{"formula": "ErNa3Cl6", "sg": "P21/c", "xc": "DFT-HSE06", "remark": "4f levels left out", "calculated least direct gap [eV]": 6.81}
{"formula": "yttrium oxide nitrate", "sg": "Pcca", "xc": "DFT-HSE06", "calculated least direct gap [eV]": 4.58, "calculated band gap with spin-orbit coupling [eV]": 4.53}
{"formula": "Y2CoRhO6", "sg": "P21/c", "xc": "DFT-HSE06", "calculated least direct gap [eV]": 2.62, "calculated band gap with spin-orbit coupling [eV]": 2.56}
{"formula": "PuU2Rb2S6", "sg": "C2/m", "xc": "DFT-HSE06", "calculated least direct gap [eV]": 0.58}
{"formula": "In2CeKBr6", "sg": "R3", "xc": "DFT-HSE06", "calculated least direct gap [eV]": 3.97}
{"formula": "Te6O11Br2", "sg": "Cmcm", "xc": "DFT-HSE06", "calculated least direct gap [eV]": 3.68, "calculated band gap with spin-orbit coupling [eV]": 3.55, "calculated least direct gap with spin-orbit coupling [eV]": 3.55}
{"formula": "beryllium telluride", "sg": "P42/mnm", "xc": "DFT-HSE06", "calculated least direct gap [eV]": 2.94, "calculated band gap with spin-orbit coupling [eV]": 2.36, "calculated least direct gap with spin-orbit coupling [eV]": 2.62, "experiment": "BeTe (F-43m): band gap = 2.8 eV (indirect); BeTe (zinc blende, F-43m): smallest direct gap = 4.1 eV (300 K, optical reflection)"}
{"formula": "AgCs4IBr2", "sg": "P2/m", "xc": "DFT-HSE06", "calculated least direct gap [eV]": 2.66, "calculated band gap with spin-orbit coupling [eV]": 2.54, "calculated least direct gap with spin-orbit coupling [eV]": 2.65}
{"formula": "Cs2SnVCl6", "sg": "Fm-3m", "xc": "DFT-HSE06", "calculated least direct gap [eV]": 3.53, "calculated band gap with spin-orbit coupling [eV]": 3.38}
{"formula": "MnZn2I6", "sg": "C2/m", "xc": "r2SCAN+U+rVV10", "calculated least direct gap [eV]": 2.38, "calculated band gap with spin-orbit coupling [eV]": 2.34}
{"formula": "VMnLiO4", "sg": "Cmcm", "xc": "DFT-HSE06", "calculated least direct gap [eV]": 3.62}
{"formula": "CrMnLiO4", "sg": "Imma", "xc": "DFT-HSE06", "calculated least direct gap [eV]": 2.75}
{"formula": "Tl2CdMnCl6", "sg": "R-3", "xc": "r2SCAN+U+rVV10", "calculated least direct gap [eV]": 3.06, "calculated band gap with spin-orbit coupling [eV]": 3.06}
{"formula": "Tl2NpTa3O12", "sg": "R-3m", "xc": "DFT-HSE06", "calculated least direct gap [eV]": 2.47, "calculated band gap with spin-orbit coupling [eV]": 2.17, "calculated least direct gap with spin-orbit coupling [eV]": 2.19}
{"formula": "PbRb2P4O12", "sg": "I-4", "xc": "DFT-HSE06", "calculated least direct gap [eV]": 6.81, "calculated band gap with spin-orbit coupling [eV]": 5.62, "calculated least direct gap with spin-orbit coupling [eV]": 5.65}
{"formula": "PaNpVO6", "sg": "P-31c", "xc": "DFT-HSE06", "calculated least direct gap [eV]": 2.22}